Calculated properties

1. hydroxylated monoclinic ZrO2(-111) surface (4.5 bridging OH/nm²), N atom (bonded to 2 C and Si, and to Zr of the surface) of intact adsorbed SiH2(NEt2)2, adsorption density 0.75 nm⁻²: r²SCAN ΔSCF on r²SCAN+rVV10 geometries (remark: not checked against measurements; a bond of the surface opens) core-level N 1s binding-energy shift relative to N bonded to 2 C and Si in gaseous SiH2(NEt2)2 -0.47 eV, initial-state part of the N 1s shift (relative to N bonded to 2 C and Si in gaseous SiH2(NEt2)2) 0.95 eV, final-state (screening) part of the N 1s shift (relative to N bonded to 2 C and Si in gaseous SiH2(NEt2)2) -1.42 eV
2. chlorinated α-Al2O3(0001) surface with 5.1 nm⁻² terminal Cl and 5.1 nm⁻² bridging OH, N atom (in C4H12NSi; bonded to 2 C and Si, and to Al of the surface) of the adsorbed product of the step O-H* + SiH2(NEt2)2 → O-SiH2(NEt2)* + HNEt2, adsorption density 0.73 nm⁻²: HSE06 ΔSCF on r²SCAN+rVV10 geometries (remark: not checked against measurements; the product may have lower forms) core-level N 1s binding-energy shift relative to N bonded to 2 C and Si in gaseous SiH2(NEt2)2 1.84 eV
3. Al2O3/Al0.25Ga0.75N(0001) stack, N atom (bonded to 2 Al at 1.89 to 1.90 Å and 2 Ga at 1.96 to 1.97 Å; 3.2 Å from the defect's centre; 4.1 Å into the Al0.25Ga0.75N from the interface at the Ga face (0001) of Al0.25Ga0.75N) at an N vacancy (charge 0; spin moment 1 μB; 4.0 Å into the Al0.25Ga0.75N from the interface at the Ga face (0001) of Al0.25Ga0.75N) in a stack: HSE06 ΔSCF (remark: atoms' shifts narrowly missed their lab check; one small model of the interface; the glass has partly ordered; the mean of any spin-split line) N 1s XPS chemical shift relative to the average binding energy inside defect-free Al0.25Ga0.75N -0.30 eV
4. beta-Ga2O3 (C2/m), N-S pair (N_O–S_O), charge -1, on the O site with 4 Ga at 1.87 to 2.07 Å and the O site with 3 Ga at 1.84 to 1.94 Å, atom: N with 4 Ga at 1.85 to 1.99 Å, part of the defect: HSE06 ΔSCF on r²SCAN geometries (remark: such values missed their lab check) N 1s core-level binding energy shift relative to substitutional N on the O site in charge state -1 0.04 eV
5. pseudomorphic Al0.25Ga0.75N on GaN(0001), N atom (bonded to 4 Ga at 1.88 to 1.99 Å; 2.7 Å from the defect's centre; 4.3 Å into the GaN from the interface at the Ga face (0001) of GaN) at interstitial H (charge +1; 2.4 Å into the GaN from the interface at the Ga face (0001) of GaN) in a stack: PBEsol ΔSCF on HSE06 geometries (remark: atoms' shifts narrowly missed their lab check; one small model of the interface; the alloy is an ordered stand-in) N 1s XPS chemical shift relative to the average binding energy inside defect-free GaN 0.55 eV, N 1s core-level shift in the initial-state approximation, relative to the average for atoms inside the GaN in the absence of the defect 0.58 eV, final-state shift ΔE_fin(N 1s) relative to the defect-free GaN interior mean -0.03 eV
6. monoclinic HfO2 (P21/c), Zr on Hf's site next to interstitial N, charge +3, atom: N with 3 O at 1.40 to 1.44 Å, 1 Zr at 2.36 Å and 2 Hf at 2.82 to 2.85 Å, part of the defect: r²SCAN ΔSCF (remark: such values missed their lab check) N 1s core-level binding energy shift relative to substitutional N on the O site in charge state -1 9.64 eV, initial-state contribution to the N 1s core-level shift relative to substitutional N on the O site in charge state -1 8.94 eV, final-state component of the N 1s CLS (vs. N_O with q = -1) 0.70 eV
7. h-BN (P63/mmc), Mg on B's site next to a vacancy of B, at the measured lattice, charge -2, atom: N with 1 B at 1.46 Å, 1 N at 1.52 Å and 1 Mg at 1.95 Å, 1.0 Å from the defect: r²SCAN ΔSCF (remark: such values missed their lab check) ΔBE(N 1s) vs. defect-free bulk -2.04 eV, initial-state contribution to the N 1s core-level shift relative to the perfect crystal -1.53 eV, core-hole screening component of the nitrogen 1s XPS chemical shift vs. the defect-free crystal -0.51 eV
8. bare Cu(100), N atom (in N2; bonded to N, and to Cu of the surface) of reacted N2O (split into N2 (on Cu) and O (on Cu)), coverage 0.99 per nm²: r²SCAN ΔSCF on r²SCAN+rVV10 geometries (remark: not checked against measurements; other products may be lower) N 1s XPS BE shift (ref. N bonded to N in N2O gas, adsorbate-free surface WF added) -3.28 eV, ΔBE_initial(N 1s) vs N bonded to N in gas-phase N2O (adsorbate-free surface WF added) 1.34 eV, final-state contribution ΔE_final to the N 1s BE shift from N bonded to a neighboring N in gaseous N2O (vacuum-referenced by adding the adsorbate-free surface's work function) -4.62 eV
9. clean cubic TaN(100) in a distorted geometry, N atom (bonded to 2 C and Hf, and to Ta of the surface; N-C 1.47 Å, N-Hf 2.12 Å, N-surface Ta 2.35 Å) of intact adsorbed Hf(NMe2)4, adsorption density 0.65 nm⁻²: PBEsol ΔSCF on r²SCAN+rVV10 geometries (remark: not checked against measurements; the thin slab distorts; the surface is metastable, as it has a lower form; the slab is probably too thin, so it may be 0.4 eV off; the hole is probably overscreened in this small cell) BE(N 1s) + Φ(adsorbate-free surface) − BE(N 1s, N bonded to 2 C and Hf in Hf(NMe2)4 gas) 0.31 eV
10. Si3N4 on the polar faces of GaN, N atom (bonded to 3 Si at 1.71 to 1.76 Å; 3.6 Å from the defect's centre; 5.3 Å into the amorphous Si3N4 from the interface at the N face (000-1) of GaN) at an N vacancy (charge -1; 3.7 Å into the amorphous Si3N4 from the interface at the Ga face (0001) of GaN) in a stack: r²SCAN ΔSCF on HSE06 geometries (remark: atoms' shifts narrowly missed their lab check; one small model of the interface; includes a wider rearrangement of the stack; atoms move off their sites; a lower structure may be missing; includes this model's interface dipole) N 1s XPS chemical shift relative to the average binding energy inside defect-free GaN -0.30 eV
11. bare TiO2 anatase (101) surface, N atom (bonded to N and O) of intact adsorbed N2O, adsorption density 0.86 nm⁻²: r²SCAN ΔSCF on r²SCAN+rVV10 geometries (remark: not checked against measurements; less sure, as electrons probably drifted into a level that the hole pulls down) core-level N 1s binding-energy shift (relative to N bonded to N and O in gaseous N2O) -1.30 eV, final-state (screening) part of the N 1s shift (relative to N bonded to N and O in gaseous N2O) -2.19 eV
12. bare wurtzite ZnO(10-10), N atom (in C6H18N3Sn; bonded to 2 C and Sn, and to Zn of the surface; one of 2 alike) of the adsorbed product of the step Sn(NMe2)4 → Sn(NMe2)3* + NMe2*, coverage 0.75 per nm²: PBEsol ΔSCF on r²SCAN+rVV10 geometries (remark: not checked against measurements; the product may have lower forms) shift in N 1s binding energy from that of N bonded to 2 C and Sn in tetrakis(dimethylamido)tin(IV) vapour 0.59 eV
13. bare (0001)-oriented cobalt surface, N atom (in C2H6N; bonded to 2 C, and to 2 Co of the surface) of the adsorbed product of the step Ti(NMe2)4 → Ti(NMe2)3* + NMe2*, adsorption density 1.19 nm⁻²: RPBE ΔSCF on r²SCAN+rVV10 geometries (remark: not checked against measurements; the product may have lower forms) N 1s BE shift vs. N bonded to 2 C and Ti in Ti(NMe2)4(g) (adsorbate-free surface WF added) 0.07 eV
14. clean Ge(100)-p(2×2) with buckled dimers, N atom (in C9H17N2Zr; bonded to 2 C and Zr) of the adsorbed product of the step ZrCp(NMe2)3 → Zr(C5H5)(NMe2)2* + NMe2*, adsorption density 0.78 nm⁻²: r²SCAN ΔSCF on r²SCAN+rVV10 geometries (remark: not checked against measurements; the product may have lower forms) N 1s chemical shift relative to N bonded to 2 C and Zr in gaseous cyclopentadienyltris(dimethylamido)zirconium, averaged over 3 such atoms 0.54 eV, initial-state part of the N 1s shift (relative to N bonded to 2 C and Zr in gaseous ZrCp(NMe2)3, a mean over 3 such atoms) 2.19 eV, final-state (screening) part of the N 1s shift (relative to N bonded to 2 C and Zr in gaseous ZrCp(NMe2)3, a mean over 3 such atoms) -1.65 eV
15. Si(100)-(2×1) with one OH and one H coadsorbed on each dimer in a non-alternating arrangement along the row, N atom (in a molecule with no bond to the surface; bonded to H and 2 C; accepting an H bond from O, donating an H bond to O) of intact adsorbed HNMe2, adsorption density 0.85 nm⁻²: HSE06 ΔSCF on r²SCAN+rVV10 geometries (remark: not checked against measurements; the surface is metastable, as it has a lower form) ΔEB(N 1s) vs. gas-phase HNMe2 N bonded to H and 2 C -0.63 eV
16. OH-terminated amorphous InGaZnO4 (6.9 OH nm⁻²), N atom (bonded to 2 C and Si, and to Ga of the surface) of intact adsorbed SiH2(NEt2)2, adsorption density 0.43 nm⁻²: HSE06 ΔSCF on r²SCAN+rVV10 geometries (remark: not checked against measurements; one small patch, and a learned potential made the glass; the surface is metastable, as it has a lower form; at best metastable, as a reacted form is lower; a bond of the surface opens) core-level N 1s binding-energy shift relative to N bonded to 2 C and Si in gaseous SiH2(NEt2)2 0.07 eV
17. clean β-Si3N4(0001) surface, N atom (bonded to 2 C and Hf) of intact adsorbed Hf(NEtMe)4, adsorption density 0.67 nm⁻²: PBEsol ΔSCF on r²SCAN+rVV10 geometries (remark: not checked against measurements; the surface is metastable, as it has a lower form; partly dissociated, with a bond stretched by over 18%) N 1s BE shift with respect to N attached to 2 C and one Hf in gas-phase tetrakis(ethylmethylamino)hafnium 0.53 eV
18. hexagonal La2O3 (P-3m1), F-N pair (F_O–N_O), charge -2, on the O site with 6 La at 2.73 Å and the O site with 4 La at 2.37 to 2.45 Å, atom: N with 4 La at 2.26 to 2.44 Å, part of the defect: r²SCAN ΔSCF (remark: such values missed their lab check) N 1s core-level binding energy shift relative to substitutional N on the O site in charge state -1 -0.26 eV, initial-state contribution to the N 1s core-level shift relative to substitutional N on the O site in charge state -1 -0.18 eV, final-state component of the N 1s CLS (vs. N_O with q = -1) -0.08 eV
19. Si3N4/Si(111), N atom (bonded to 1 H at 1.02 Å and 2 Si at 1.71 to 1.76 Å; 2.9 Å from the defect's centre; 5.6 Å into the amorphous Si3N4 from the other interface) at an N vacancy (charge +1; 3.6 Å into the amorphous Si3N4 from the interface) in a stack: HSE06 ΔSCF (remark: atoms' shifts narrowly missed their lab check; one small model of the interface; atoms move off their sites) N 1s core-level shift relative to the same atom in the defect-free structure 1.09 eV
20. Si4O5N2/Si(001), added N atom (bonded to 1 H at 1.02 Å and 2 Si at 1.69 to 1.74 Å; 0.2 Å into the amorphous Si4O5N2 from the interface) at an O vacancy with added NH (charge 0; 0.2 Å into the amorphous Si4O5N2 from the interface) in a stack: PBEsol ΔSCF on HSE06 geometries (remark: atoms' shifts narrowly missed their lab check; one small model of the interface) core-level shift (CLS) of N 1s from its mean binding energy inside the pristine (defect-free) amorphous Si4O5N2 -0.63 eV, ΔE_init(N 1s) relative to the mean binding energy inside defect-free a-Si4O5N2 -0.11 eV, final-state shift ΔEFS(N 1s) vs. the mean line inside a-Si4O5N2 without the defect -0.52 eV
21. bare (110)-oriented tungsten surface, N atom (in C2H5N; bonded to 2 C, and to 2 W of the surface) of the adsorbed product of the step NMe2* → MeN=CH2* + H* (earlier: NMe2 is adsorbed alone), adsorption density 0.88 nm⁻²: PBEsol ΔSCF on r²SCAN+rVV10 geometries (remark: not checked against measurements; the product may have lower forms) core-level N 1s binding-energy shift (relative to N bonded to H and 2 C in gaseous HNMe2, after adding the adsorbate-free surface's work function) -1.22 eV
22. Si2N2O on Si(001), N atom (bonded to 1 H at 1.02 Å and 2 Si at 1.75 Å; 4.6 Å from the defect's centre; 4.6 Å into the amorphous Si2N2O from the other interface) at an O vacancy (charge 0; 2.8 Å into the amorphous Si2N2O from the interface) in a stack: PBEsol ΔSCF on HSE06 geometries (remark: atoms' shifts narrowly missed their lab check; one small model of the interface) N 1s core-level shift relative to the same atom in the defect-free structure -0.03 eV, initial-state contribution to the N 1s core-level shift relative to the same atom without the defect 0.01 eV, final-state relaxation contribution to the N 1s BE shift vs. the same atom with no defect -0.04 eV
23. bare Mo(110), N atom (bonded to 2 C and Zr, and to Mo of the surface; one of 3 alike) of intact adsorbed ZrCp(NMe2)3, coverage 0.89 per nm²: PBEsol ΔSCF on r²SCAN+rVV10 geometries (remark: not checked against measurements) core-level N 1s binding-energy shift (relative to N bonded to 2 C and Zr in gaseous ZrCp(NMe2)3, a mean over 3 such atoms, after adding the adsorbate-free surface's work function) 0.70 eV
24. bare (110)-oriented tantalum surface, N atom (in C2H5N; bonded to 2 C, and to 3 Ta of the surface) of reacted SiMe2(NMe2)2 (split into C4H12NSi (on Ta), C2H5N (on Ta) and H (on Ta)), adsorption density 0.81 nm⁻²: r²SCAN ΔSCF on r²SCAN+rVV10 geometries (remark: not checked against measurements; other products may be lower) work-function-corrected N 1s BE shift (adsorbate-free surface Φ added) relative to N bonded to 2 C and Si in gas-phase Me2Si(NMe2)2 -0.20 eV, initial-state part of the N 1s shift (relative to N bonded to 2 C and Si in gaseous SiMe2(NMe2)2, after adding the adsorbate-free surface's work function) 2.87 eV, final-state (screening) part of the N 1s shift (relative to N bonded to 2 C and Si in gaseous SiMe2(NMe2)2, after adding the adsorbate-free surface's work function) -3.07 eV